Calculated properties

orthorhombic NiHfSi3 (space group Cmmm); DFT-PBEsol; formation energy -0.6 eV per atom
triclinic C12H18Cd2Cl4N6S2 (space group P-1); MS2 (remark: doubtful: it includes the strain energy of another functional's geometry); formation energy -0.2 eV per atom